Calculated properties

(01-18) Be2Ti2C3 surface (R-3m) by r2SCAN meta-GGA → surface energy 1.98 J/m2